crystal & space group & case & measured & method & remark & result \\
\hline
hexagonal ZnTiO$_3$ & - & rhenium dopant on a zinc site (Re$_{\mathrm{Zn}}$), 1 in 8 & undoped ZnTiO3 (R-3): band gap = 3.06 eV & BEEF-vdW & - & computed maximum gap around the Fermi energy 1.746 eV; computed E$_{gap}$ (HOMO-LUMO) 0.000 eV \\
(010)-oriented Ti$_6$MoCo$_5$ surface & Cmmm & 12.5 Å film & - & r2SCAN meta-GGA & - & surface energy 2.11 J m-2 \\
RuRh$_8$ & I4/mmm & - & - & PBEsol+DMFT & - & largest screened d-shell local moment in the paramagnetic phase 0.184 Bohr magnetons; largest instantaneous d-shell magnetic moment 1.631 Bohr magnetons; quasiparticle mass enhancement 1.211 \\
Ag$_3$Cu$_7$ & Pmmm & - & - & r2SCAN meta-GGA & - & E$_{form}$ 0.05 eV atom⁻¹ \\
Sr$_2$CuP$_2$O$_8$ & C2/m & neutral phosphorus vacancy defect (Vac$_{\mathrm{P}}$), 26-atom cell & - & DFT (PBEsol) & not the ground state; doubtful & total magnetization of the cell 1 Bohr magnetons; largest local magnetic moment (spin contribution) 0.660 Bohr magnetons \\
Pt$_3$AgCu$_8$ & - & thin film exposing the (001) face, about 13 Å thick ({111} on the underlying cubic axes), with Ni for the outermost Cu & - & HSE06 hybrid DFT & doubtful: the cells may differ in a second way, such as a distortion that only some of them made, so their differences needn't come from the stated change & density of states within about 0.2 eV of the Fermi energy 0.227 states/eV per atom \\
Sn$_3$SiGe$_2$N$_8$ & Cm & - & - & HLE16 & - & average electron effective mass 0.16 m0 \\
MnPd5S & P4/mmm & Co substituting for Mn, 1 in 4 & - & r2SCAN+rVV10 & - & substitution energy 1.63 eV \\
Ir2Pt & I4/mmm & (100) surface, 9.6 Å film & - & r2SCAN+SOC & - & density of states within about 0.2 eV of the Fermi energy 1.256 states/eV per atom \\
Te6AsP7 & Pm & - & - & HSE06+D3(BJ) & doubtful: it includes the strain energy of another functional's geometry & energy of mixing ΔE$_{mix}$ (reference states: Te$_3$As$_4$ and Te$_3$P$_4$, both in space group R$\bar{3}$m) -12.51 meV/atom \\
Cu7Ge & Immm & - & - & HSE06 hybrid DFT & - & computed VBM–CBM gap 0.00 eV \\
(11$\bar{2}$0)-oriented Sr$_2$Au$_2$PAs surface & P$\bar{6}$m2 & 8.8 Å film & - & HSE06 hybrid DFT & - & computed VBM–CBM gap 1.02 eV \\
La4Ge2As & I-42d & Bi substituting for As, 1 in 4 & - & mBEEF & - & density of states within about 0.4 eV of the Fermi energy 0.727 states/eV per atom \\
Bi$_5$S$_7$ & C2/m & - & - & BLYP & - & density of states within about 0.4 eV of the Fermi energy 0.305 states/eV per atom \\
beta-Ge3N4 & P63/m & Sc substituting for Ge, 1 in 12 & - & r2SCAN+D3(BJ) & - & total magnetization of the cell 0.999 Bohr magnetons; largest local magnetic moment (spin contribution) 0.299 Bohr magnetons \\
(11$\bar{2}$0)-oriented AuInBi surface & P6$_3$mc & 9.0 Å film & - & DFT (PBEsol) & doubtful & vacuum work function 3.95 eV \\